binary-encounter-Bethe (BEB) theory on Hartree-Fock orbitals with an ωB97M-V threshold predicts that gaseous TiMeCl (name: chloro(methyl)titanium) (remark: not checked against measurements; Hartree-Fock's electronic state may differ from DFT's) has a total electron-impact ionization cross section Q_ion(8 eV) of 0.0383 Å², a total electron-impact ionization cross section Q_ion(10 eV) of 0.244 Å², a total electron-impact ionization cross section Q_ion(12 eV) of 0.631 Å², a total electron-impact ionization cross section Q_ion(15 eV) of 2.03 Å², a total electron-impact ionization cross section Q_ion(20 eV) of 4.54 Å² and a total electron-impact ionization cross section Q_ion(30 eV) of 7.58 Å².
transition-state theory on r2SCAN+rVV10 predicts that the reaction Si-N + H2O → Si-OH + H-N of one molecule with one Si-N bond in amorphous SiOCN network in which 11% of the atoms are hydrogen (simulation cell Si₄₀O₄₀N₁₈C₁₀H₁₄) (at one 1.68 Å bond picked for a low transition state, with the attacked Si bonded to 3 O and 1 N, and the leaving N to 1 H and 2 Si at angles of 118° and 125° to the bond) (remark: not checked against measurements; the glass is a bond-switching model; may be several orders of magnitude too high; the attacked bond doesn't fully break; no tunnelling or back reaction) has a lg k at 25 °C (rate constant k in s⁻¹, reactant molecule already beside the bond) of 0.8 and a base-10 logarithm of the per-bond reaction rate in s⁻¹ under equilibrium with the gas phase (p = 1 bar, T = 25 °C) of 0.8.